First-principles data

Compound; Symmetry; Theory; Remark; ΔH_f [eV atom⁻¹]; measured
TiW3S7Se; P3m1; rev-vdW-DF2; -; -1.00; -
Y2GeBr2; P-3m1; HSE06+D3(BJ); doubtful: it includes the strain energy of another functional's geometry; -1.81; -
CaAlF6; Fm-3m; PBEsol; -; -3.14; -
ordered Cd0.125Zn0.875S; P3m1; r2SCAN; -; -0.94; -
CaCu2Sn2; C2/m; r2SCAN-L; -; -0.31; -
Pb2ZnF6; I4/mmm; r2SCAN; -; -2.58; -
NbOBr3 (niobium oxide tribromide); Aem2; rev-vdW-DF2; -; -1.59; NbOBr3 (phase not stated): formation enthalpy = -179.3 kcal/mol, or -1.555 eV/atom (298 K)
BaCa2MgSi2O8; P-3m1; r2SCAN; -; -3.29; -
Sr2Pt3Ag4; Fmmm; PBEsol; -; -0.41; -
In3Ga2P2As3; Imm2; PET-OMat-S (machine-learned potential); -; -0.26; -
Al2P2SnO8; P-3; rev-vdW-DF2; -; -1.89; -
In4B2P5Sb; P3m1; rMS-RPBEl; doubtful: it includes the strain energy of another functional's geometry; 0.20; -
V2Se3; R-3c; AM05; doubtful: it includes the strain energy of another functional's geometry; -0.64; -
BaTiP2; R-3m; rev-vdW-DF2; doubtful: it includes the strain energy of another functional's geometry; -0.99; -
In2Ga4AlSb7; R3m; PET-OMAD-S (machine-learned potential); -; -0.09; -
BaAgAl2; R-3m; r2SCAN+SOC; -; -0.24; -
TiNbO4; C2/m; SevenNet-0 (machine-learned potential); -; -2.77; -
Cs2LiRhF6; Fm-3m; r2SCAN; -; -2.63; -
In2Au4SbAs; I4/mmm; HSE06; doubtful: it includes the strain energy of another functional's geometry; -0.01; -
HfZr2NbO8; I4/mmm; mBEEF; doubtful: it includes the strain energy of another functional's geometry; -3.37; -
Cd3BaO4; Cmmm; MACE-MPA-0 (machine-learned potential); -; -1.43; -
thortveitite-type magnesium diarsenate; -; TPSS; doubtful: it includes the strain energy of another functional's geometry; -1.86; -
SnC (tin monocarbide); P-4m2; PBEsol; -; 1.14; -
Al2SiSe; R-3m; optB86b-vdW; doubtful: it includes the strain energy of another functional's geometry; -0.18; -